Calculated properties

LaZn2Ga2 [I4/mmm], face: (0 0 1); DFT-r2SCAN; (001) surface energy (lowest-energy termination) 1.13 J/m²; Φ_(001) (most stable termination) 2.37 eV